{"formula": "F", "sg": "R-3m", "xc": "vdW-DF2", "CBM effective mass [mₑ]": 1.50}
{"formula": "BaPbPCl", "sg": "R3m", "xc": "TM", "CBM effective mass [mₑ]": 0.30}
{"formula": "Li3NbS2Se2", "sg": "Cmm2", "case": "+1.6% biaxial strain in the (100) plane, other dimensions held", "xc": "SOGGA", "CBM effective mass [mₑ]": 1.73}
{"formula": "C4Cl3CoO4Si", "sg": "R3", "case": "+1.5% uniaxial strain along [11-20], other dimensions held", "xc": "vdW-DF-cx", "remark": "doubtful", "CBM effective mass [mₑ]": 8.18}
{"formula": "ScGa3Al3N7", "sg": "Cm", "case": "-4.5% uniaxial strain along [010]", "xc": "PBEsol", "CBM effective mass [mₑ]": 0.29}
{"formula": "CsZnP", "sg": "P-6m2", "case": "-0.8% uniaxial strain along [1-100]", "xc": "HSE06", "CBM effective mass [mₑ]": 0.21}
{"formula": "Ba2NCl", "sg": "R-3m", "xc": "GLLB-SC", "CBM effective mass [mₑ]": 0.60}
{"formula": "C6H2B2Cl2Se4", "sg": "P-1", "case": "at 2 GPa", "xc": "mTASK", "remark": "doubtful", "CBM effective mass [mₑ]": 3.98}
{"formula": "Ge3Sn2S2Te3", "sg": "R3m", "xc": "r2SCAN", "remark": "doubtful: the gap is so narrow that the bands may be inverted", "CBM effective mass [mₑ]": 0.24}
{"formula": "CuAl3P2Te2", "sg": "P-4m2", "xc": "r2SCAN", "CBM effective mass [mₑ]": 0.40}
{"formula": "MgZn3O4", "sg": "Pmc21", "case": "+4.5% shear strain between [010] and [001]", "xc": "LDA", "CBM effective mass [mₑ]": 0.22}
{"formula": "In3AlGa2P3Sb3", "sg": "P31m", "xc": "r2SCAN", "CBM effective mass [mₑ]": 0.08}
{"formula": "CdCl2", "case": "sheet", "xc": "LDA", "CBM effective mass [mₑ]": 1.35}
{"formula": "monoclinic NiWO4", "case": "at 2 GPa", "xc": "r2SCAN", "CBM effective mass [mₑ]": 1.01}
{"formula": "C46H26Br6N8O12", "sg": "P-1", "case": "at 1 GPa", "xc": "SOGGA", "remark": "doubtful", "CBM effective mass [mₑ]": 5.57}
{"formula": "SiSe2", "sg": "C2/c", "xc": "HSE06", "CBM effective mass [mₑ]": 0.45}
{"formula": "BiTaO4", "sg": "P2/c", "xc": "HSEsol", "remark": "doubtful", "CBM effective mass [mₑ]": 1.25}
{"formula": "Na2SiS3", "sg": "Cmc21", "xc": "r2SCAN", "CBM effective mass [mₑ]": 0.77}
{"formula": "Cs4K2SbP", "sg": "P-6m2", "case": "+2% uniaxial strain along [0001], other dimensions held", "xc": "HSE06", "CBM effective mass [mₑ]": 0.19}
{"formula": "SrAsH", "sg": "R3m", "case": "-1.5% biaxial strain in the (0001) plane", "xc": "r2SCAN-L", "CBM effective mass [mₑ]": 0.38}
{"formula": "XeF2", "sg": "I4/mmm", "case": "+1.5% uniaxial strain along [001]", "xc": "HSE06+D3", "CBM effective mass [mₑ]": 1.55}
{"formula": "AgHF2", "sg": "P63/mmc", "xc": "HSE06", "CBM effective mass [mₑ]": 0.59}
{"formula": "Ba3Sc4O9", "sg": "R3", "case": "on the lattice of Sr3Sc4O9", "xc": "r2SCAN", "CBM effective mass [mₑ]": 1.97}
{"formula": "C5FeS5", "sg": "C2/c", "xc": "LDA", "CBM effective mass [mₑ]": 3.31}
{"formula": "Pb2BiInS5", "sg": "Cmc21", "xc": "PBEsol", "remark": "doubtful", "CBM effective mass [mₑ]": 0.24}
{"formula": "Pb2Zn2SSe3", "sg": "P3m1", "xc": "PBEsol", "CBM effective mass [mₑ]": 0.37}
{"formula": "Mg2Cd2ZnTe5", "sg": "Imm2", "xc": "mBJ", "CBM effective mass [mₑ]": 0.19}
{"formula": "Ba2Bi2O5", "sg": "P21/c", "xc": "PBEsol", "CBM effective mass [mₑ]": 0.60}
{"formula": "6H-SiC", "case": "+5.4% shear strain between [11-20] and [1-100]", "xc": "PBEsol", "remark": "doubtful: the result may have an error that comes from the set-up or the analysis", "CBM effective mass [mₑ]": 0.41, "measured": "unstrained SiC (6H, P63mc): electron mass = 0.61 m_e"}
{"formula": "C14H16N2Se6", "sg": "P-1", "case": "at 4 GPa", "xc": "r2SCAN+D3(BJ)", "CBM effective mass [mₑ]": 1.42}
{"formula": "YbCl2", "sg": "P-3m1", "xc": "rev-vdW-DF2", "CBM effective mass [mₑ]": 0.39}
{"formula": "LiYTi2O6", "sg": "R3", "case": "+1% uniaxial strain along [11-20], other dimensions held", "xc": "HSE06", "remark": "doubtful", "CBM effective mass [mₑ]": 2.36}